First-principles data

- Sc2GaVO6 in R3: r2SCAN+U stiffness coefficient c11 307 GPa, stiffness coefficient c12 202 GPa, stiffness coefficient c13 127 GPa, stiffness coefficient c33 274 GPa, stiffness coefficient c44 37.3 GPa, stiffness coefficient c14 12.8 GPa
- NaAgCa2Br6 in R3: r2SCAN+rVV10 me* 0.39 m0
- BaSr2SnS4 in Imma: r2SCAN+rVV10 cell volume per atom 28.0 Å3/atom
- Tl3Th2PuTe6 in C2/m: r2SCAN+rVV10 spin polarization P of the electric current 96 %